Simulation summary

When LiCr2O4 in Fd-3m is calculated with DFT-HSE06, the largest absolute integrated magnetization in any Cr atomic sphere is 2.55 μ_B.
We ran DFT-HSE06 on Cu2YF8 in I422 and found that its largest absolute integrated magnetization in any Cu atomic sphere is 0.82 μ_B.
When CoCO5 in P1 is calculated with DFT-HSE06, the largest absolute integrated magnetization in any Co atomic sphere is 2.56 μ_B and the largest absolute integrated magnetization in any O atomic sphere is 0.60 μ_B.
We ran DFT-HSE06 on ferrous chloride (FeCl2) in C2/m and found that its largest absolute integrated magnetization in any Fe atomic sphere is 3.62 μ_B. In the lab, FeCl2 (hexagonal, R-3m) shows an ordered moment of 4.4 μB (for Fe, neutron diffraction).